{"compound": "amorphous InGaZnO4", "system": "O atom (bonded to 2 In and 1 Ga; to 2 In, 1 Ga and 1 Zn without the defect; 3.55 Å from the defect) at an O vacancy holding one H (charge -1; as H on metal; the missing O was bonded to 2 In and 1 Zn; nearest metals In at 1.9 Å, Zn at 2.2 Å, In at 2.2 Å, Ga at 3.3 Å and Ga at 3.6 Å)", "method": "LAK on r²SCAN geometries", "remark": "such values missed their lab check; a learned potential made the glass; it may ionize in a larger cell; metals trap two of the electrons, and in HSE06 such forms are almost never as stable as charge +1; includes a lasting rearrangement of the glass", "quadrupole coupling C_Q of ¹⁷O [MHz]": 3.02}